Computed values

## Cs₅AuO₂Se [No. 123]
r2SCAN results
remark: doubtful
hole mass (harmonic mean over directions): 1.847 m_e

## PbCO₃ [No. 59]
r2SCAN+rVV10 results
remark: doubtful
hole mass (harmonic mean over directions): 2.679 m_e

## HfSe₂ [No. 137]
r2SCAN+rVV10 results
hole mass (harmonic mean over directions): 0.310 m_e

## MgSiO3 post-perovskite [Cmcm]
HSE06 results
remark: doubtful
hole mass (harmonic mean over directions): 1.083 m_e

## HfZr₂Se₆ [No. 163], +2% (0001) biaxial strain
GLLB-SC results
hole mass (harmonic mean over directions): 0.593 m_e

## LaGeTe₃ [No. 162]
MGGAC results
hole mass (harmonic mean over directions): 0.753 m_e

## wurtzite AlAs, uniaxial strain ε = -1% along [0001]
rSCAN results
hole mass (harmonic mean over directions): 0.299 m_e
energy relative to the unstrained cell: 1.082 meV/atom
uniaxial stress, positive in tension: -1.507 GPa

## CSe2 [P42/mnm]
optB88-vdW results
remark: doubtful
hole mass (harmonic mean over directions): 0.962 m_e

## MgAlInS₂Te₂ [No. 5]
r2SCAN results
remark: doubtful
hole mass (harmonic mean over directions): 0.619 m_e

## C₁₂H₂₈NiP₂Se₄ [No. 14], at p = 1.5 GPa
HSE06 results
remark: doubtful
hole mass (harmonic mean over directions): 4.320 m_e

## N [No. 63], at p = 4.5 GPa
r2SCAN+D3(BJ) results
remark: doubtful
hole mass (harmonic mean over directions): 2.907 m_e

## C₁₀H₈N₂S₂ [No. 14], at p = 4 GPa
rVV10 results
hole mass (harmonic mean over directions): 1.157 m_e